According to r2SCAN+rVV10, the band of the Si-O stretch of O bonded to Al and Si (mixed with the Al-O stretch of O bonded to Al and Si; one mode per cell) at the reacting site after the step Al-O-H* + HfCl4 → Al-O-HfCl3* + HCl (earlier: AlMe3 monomer binds at O-H and loses Me as CH4, then H2O replaces the grafted group's Me with OH, releasing CH4 (twice)) on (101)-oriented alpha-cristobalite SiO2 with 4.9 Q3 Si-OH surface sites per nm² (1.6 nm² supercell) (remark: not checked against measurements; the product may have lower forms) has an IR intensity per cell from the dynamic dipole normal to the surface of 130 km/mol.